First-principles data

| crystal | symmetry | system | theory | remark | result |
|---|---|---|---|---|---|
| MnPd5Cd4 | P4/mmm | (105) surface | DFT (r2SCAN) | on (105), S next to Cd and Pd, H to Pd | final-state energy for H2S dissociation onto adjacent sites (r2SCAN) -0.68 eV |
| Al2SiTe | I-42d, #122 | - | the study of doping limits (r2SCAN, against HSE06's band edges) | - | EF − EV at the p-type doping limit 0.49 eV; depth of the n-type pinning level below the bottom of the conduction band 0.06 eV |
| Pd3Zn23 | Pm | - | DFT (r2SCAN) | - | bulk modulus K 107 GPa |
| LiCuCdSiSe2S2 | Pc, #7 | - | r2SCAN+rVV10 | - | net spin moment 0.00 μ_B/atom |
| Cs2CuVTe4 | C2/c, #15 | no spin | r2SCAN+rVV10 | - | modulus of rigidity (G) 7.7 GPa; elastic modulus 19.8 GPa |
| HgBeSiO4 | I-4, #82 | - | DFT (r2SCAN) | - | bulk modulus K 122 GPa |
| Mg8PtMo15O56 | P1, #1 | - | hybrid DFT (HSE06) | - | theoretical energy band gap 2.43 eV |
| BePdSe2 | P42/mmc, #131 | - | DFT (r2SCAN) | - | V/N 19.4 A^3/atom |
| Ba4PdSe3 | P-6m2, #187 | - | r2SCAN+rVV10 | - | V/N 35.3 A^3/atom |
| CaMg7O8 | Fmmm, #69 | ion: H, by: interstitial, directions: 1 | HSE06 (on a learned potential's structures, which DFT didn't relax again where its forces were small, with any size correction from that potential's own relaxations, and in HSE06's lattice) | here with no correction for the supercell's size | HSE06 migration barrier of interstitial H along the lowest-energy path 0.41 eV |
| Al2Ta3Si2S12 | P-62m, #189 | - | DFT (r2SCAN) | the magnetic order is undecided | net spin moment 0.11 μ_B/atom |
| Sm6MoO12 | R-3 | - | hybrid DFT (HSE06) | - | heat of formation -3.27 eV/atom |
| Ti3Cu4Sn4(114) | I-42m, #121 | - | DFT (r2SCAN) | may be polar | surface energy σ 1.33 J m⁻² |
| SrScSb | P4/nmm, #129 | - | r2SCAN+rVV10 | - | ρ 4.72 g/cm³; energy above the convex hull of competing phases 60 meV per atom; atomisation energy per atom 3.94 eV/atom; D(EF) 0.62 per eV per atom |
| HfZr2O6 | Pca21, #29 | - | DFT (r2SCAN) | - | ρ 7.46 g/cm³; energy above the convex hull of competing phases 18 meV per atom; atomisation energy per atom 7.61 eV/atom |
| Pb3Hf2O10(110) | Pca21, #29 | - | DFT (r2SCAN) | - | surface energy σ 1.26 J m⁻² |
| Rb2CuNbTe4 | Fddd, #70 | - | r2SCAN+rVV10 | - | bulk modulus K 19 GPa |
| Mg2HfTi2CN4 | Immm, #71 | - | DFT (r2SCAN) | - | V/N 10.4 A^3/atom |
| CuPuOS | P4/nmm, #129 | - | hybrid DFT (HSE06) | - | theoretical smallest valence-to-conduction band separation at the same k-point 1.57 eV |
| La2AlRhO6 | P21/m, #11 | - | DFT (r2SCAN) | - | ρ 7.12 g/cm³; energy above the convex hull of competing phases 27 meV per atom; atomisation energy per atom 6.37 eV/atom |
| TmHfN2 | Fd-3m, #227 | neutral vacancy on the nitrogen sublattice (VN) | DFT (r2SCAN) | 4f moments left out | vacancy-induced Δμ_tot 0.00 Bohr magnetons |
| Ba2NbSi2 | Ibam, #72 | - | r2SCAN+rVV10 | - | heat of formation -0.36 eV/atom |
| Ga2Al4O9 | P-3c1 | - | hybrid DFT (HSE06) | - | theoretical energy band gap 6.63 eV |
| Fe2Co4ZnAl(001) | P4/mmm, #123 | - | DFT (r2SCAN) | - | surface energy σ 2.28 J m⁻² |
| Ag2HgSnTe2S2 | C2, #5 | - | HSE06 with spin-orbit coupling | - | ΔEg (smallest vertical gap minus band gap, HSE06 with SOC) 0.02 eV; Eg(HSE06) − Eg(HSE06+SOC) 0.10 eV |
| CaNdAlO4 | I4mm | - | hybrid DFT (HSE06) | 4f levels left out | theoretical smallest valence-to-conduction band separation at the same k-point 5.21 eV; theoretical E_gap with SO coupling 4.68 eV |
| KBa6Sr8Gd(O2)16 | P1, #1 | - | DFT (r2SCAN) | - | bulk modulus K 74 GPa |
| Zr15Ni16Sn14Sb2 | Cm, #8 | - | DFT (r2SCAN) | - | bulk modulus K 126 GPa |
| Y2Zr3N6 | C2/m, #12 | - | hybrid DFT (HSE06) | - | theoretical energy band gap 1.50 eV |
| NaTh2N3 | P63/mmc, #194 | - | hybrid DFT (HSE06) | - | theoretical smallest valence-to-conduction band separation at the same k-point 2.55 eV |
| Mg2SeS | Pmmn | - | DD-RSH-CAM with spin-orbit coupling | - | offset of the lowest direct gap above the band gap calculated with DD-RSH-CAM 0.06 eV |
| TiWMnCo3Ge3 | Pmn21 | - | DFT (r2SCAN) | - | bulk modulus K 164 GPa |